CH3CH2CH3 adsorbed on the Pt(111) surface by RPBE//rev-vdW-DF2 (remark: the same calculation in rev-vdW-DF2 missed its lab check) -> adsorption energy E_ads (negative = bound) 0.27 eV, E_f (vs. CH4(g), H2(g)) 1.88 eV
non-crystalline In-Zn oxide of metal composition In:Zn = 1:2, Zn atom (bonded to 4 O at 1.90 to 2.11 Å), sample 7, generated by quenching, no defect introduced by r²SCAN with semicore states (remark: such values missed their lab check; a learned potential made the glass) -> C_Q(⁶⁷Zn) 28.0 MHz
bare MgO(100) slab, one impact of a neutral 25 eV H atom, incident along the normal, aimed at a point 0.1 Å from the highest Mg atom, on a line that passes 0.10 Å from Mg at the top and 0.09 Å from O 2.1 Å below the top, slab at 0 K, depths below the host's highest atom, negative above it by r²SCAN molecular dynamics (remark: the pseudopotentials make the closest collision's repulsion too high; one trajectory, not a mean) -> depth of the projectile at t = 5.6 fs -0.95 Å, depth of the projectile at t = 6.6 fs -1.52 Å, depth of the projectile at t = 7.6 fs -2.09 Å, depth of the projectile at t = 8.5 fs -2.66 Å, depth of the projectile at t = 9.5 fs -3.22 Å
N vacancy near the interface of SiO2 on Si3N4 (model 2), distance to interface 2 = 2.2 Å, in a-Si3N4, Si coordination number 3 by r²SCAN (remark: one site in one model; a metastable level in HSE06; the glass itself may hold the carrier; the defect moves or rebonds away from this site; the same calculation in HSE06 missed its lab check) -> defect level (-2/-3) above E_V of a-Si3N4 3.48 eV
non-crystalline In-Zn oxide of metal composition In:Zn = 1:5, Zn atom (bonded to 5 O; 3.38 Å from the defect) at an O vacancy (charge 0; the missing O was bonded to 2 In and 2 Zn; nearest metals In at 1.5 Å, Zn at 2.0 Å, In at 2.5 Å, Zn at 2.5 Å and Zn at 3.3 Å) by LAK on r²SCAN geometries (remark: such values missed their lab check; a learned potential made the glass; includes a lasting rearrangement of the glass) -> C_Q(⁶⁷Zn) -21.5 MHz
ferroelectric orthorhombic hafnium dioxide, Mg_Hf, charge -1, spin 1/2, about C1 symmetry, nucleus: Hf with 7 O at 2.02 to 2.24 Å, 2.24 Å from the atom with the most spin by HSE (remark: this charge is never the stable one; the electron may be partly the host's own; the isotropic part lacks core polarization) -> isotropic hyperfine coupling constant of ¹⁷⁷Hf -16.0 MHz, ¹⁷⁷Hf anisotropic hyperfine parameter b (A∥ = a + 2b) 0.33 MHz
rutile-phase GeO2 (space group P42/mnm) with 4.17% of the Ge atoms replaced by Ce (1.5×10²¹ cm⁻³), neutral dopant array, unrelaxed cell (undoped r2SCAN lattice), site symmetry mmm, SOC off by r²SCAN (remark: not checked against measurements; another form is close in energy, and other methods may prefer it) -> calculated mean energy of the Ce f level in the gap (above the valence band edge) 2.57 eV, calculated bottom of the Ce f level in the gap (above the valence band edge) 2.57 eV, calculated top of the Ce f level in the gap (above the valence band edge) 2.57 eV, filling of the Ce f level in the gap 0.0 %, share on Ce of the Ce f level in the gap 99 %
the transition state of the gas-phase protolysis SiH3CH3 + H2 → SiH4 + CH4, singlet path by ωB97X-D3(BJ) -> breaking Si–C bond length 2.17 Å, Mayer bond order of the breaking Si–C bond 0.57, H–H distance of the bond being broken 1.14 Å, Mayer bond-order index for the dissociating H-H bond 0.33, Si-H distance (forming bond) 1.72 Å, MBO of the forming Si–H bond 0.47